Computed values

Crystal & Space group & System & Functional & Remark & Result \\
\hline
GaP & F-43m & Ni on Ga's site at the P core of the 90° Shockley partial, Burgers vector 1/6⟨112⟩, line along ⟨110⟩, glide plane (111), core structure: glide set, with the double-period reconstruction, one defect per 15.4 Å of line & r2SCAN meta-GGA & - & d$_{min}$(Ni–X) in bulk, X = any neighboring atom, charge state -1 2.27 Å; Löwdin partial charge of Ni in the bulk for the -1 charge state 0.83 e; Hirshfeld magnetic moment of Ni in the bulk in charge state -1 1.23 Bohr magnetons \\
InP & F$\bar{4}$3m & Ni on In's site at the In core of the 30° Shockley partial, Burgers vector 1/6⟨112⟩, line along ⟨110⟩, glide plane (111), core structure: glide set, with its core atoms paired along the line, one defect per 16.7 Å of line & r2SCAN meta-GGA & - & nearest-neighbor distance of Ni at the dislocation core, charge state 0 2.19 Å; Löwdin Q(Ni), core site, charge state 0 0.65 e; local magnetic moment of Ni at the dislocation core, charge state 0 (Hirshfeld partitioning) 0.75 Bohr magnetons; core-centre distance of the minimum-energy site, charge 0 0.7 Å; ΔV/V (Voronoi) of its most favorable site in the clean core (q = 0) 4.2 % \\
extra Ni atom in fluorosilicate glass (SiOF) with 7% F & - & charge state +2, ground-state site in each structural model, averaged over models & r2SCAN meta-GGA & this method missed its lab check; the glass is a bond-switching model & d$_{min}$(Ni–X), X = any neighbouring atom 1.99 Å \\
GaAs & F-43m & Ni on Ga's site at the As core of the Frank partial of vacancy type, Burgers vector 1/3⟨111⟩, line along ⟨110⟩, fault plane (111), lowest core structure found, one defect per 16.0 Å of line & r2SCAN meta-GGA & - & nearest-neighbor distance of Ni at the dislocation core, charge state -1 2.28 Å; Löwdin Q(Ni), core site, charge state -1 0.58 e; core-centre distance of the minimum-energy site, charge -1 1.8 Å; ΔV/V (Voronoi) of its most favorable site in the clean core (q = -1) 2.6 % \\
isolated Ni atom dissolved in a-SiO$_2$ (OH:Si = 1:6) & - & charge state +1, ground-state site in each structural model, averaged over models & r2SCAN meta-GGA & this method missed its lab check; the glass is a bond-switching model & d$_{min}$(Ni–X), X = any neighbouring atom 2.01 Å \\
extra Ni atom in borophosphosilicate glass with 3 B and 2 P per 14 Si & - & charge state -1, ground-state site in each structural model, averaged over models & r2SCAN meta-GGA & this method missed its lab check; the glass is a bond-switching model & d$_{min}$(Ni–X), X = any neighbouring atom 1.85 Å \\